First-principles data

Calculations on Si–N bond rupture upon H3PO4 attack on the silicon nitride model compound Si(OH)3-NH2 in aqueous media (no added explicit water, 1 mol L⁻¹ etchant, associative reaction path) with LC-ωPBE-D3(BJ)/SMD//B3LYP-D4 (remark: this method missed its lab check) yield a Gibbs free energy of association of the separated reactants into the reactant complex at 25 °C of -18.6 kJ mol⁻¹, a free energy of the Si–O bond-forming transition state TS1 relative to the isolated reactants at 25 °C of -9.7 kJ mol⁻¹, a ΔG(separated reactants → intermediate adduct) at 25 °C of -44.9 kJ mol⁻¹, a G_rel(TS2) at 25 °C (Si–N bond rupture, isolated reactants = 0) of -16.7 kJ mol⁻¹ and a Gibbs free energy change from the separated reactants to the product complex at 25 °C of -83.0 kJ mol⁻¹.
With PBE0-D3(BJ)/SMD//B3LYP-D4, we obtain for breaking of the silicon-oxygen (Si-O) bond of Si(CH2NH2)(OH)2-OSiH3, a cluster model of a low-k film or a silane monolayer, by H3PO4 in water (with 3 extra explicit water molecules and 1 M etchant, via an associative route) (remark: this method missed its lab check) a Gibbs free energy of association of the separated reactants into the reactant complex at 25 °C of -50.2 kJ mol⁻¹, a free energy of the Si–O bond-forming transition state TS1 relative to the isolated reactants at 25 °C of -15.1 kJ mol⁻¹, a ΔG(separated reactants → intermediate adduct) at 25 °C of -24.0 kJ mol⁻¹, a ΔG(TS2, Si–O cleavage + H transfer) vs. separated reactants at 25 °C of 2.8 kJ mol⁻¹ and a Gibbs free energy change from the separated reactants to the product complex at 25 °C of -42.2 kJ mol⁻¹.